Computed values

- KAgRuCl₆ (space group P312), Cl-site Se, 16.7% Se-doped: HSE06 (remark: doubtful) calculated widest gap near the Fermi level 1.206 eV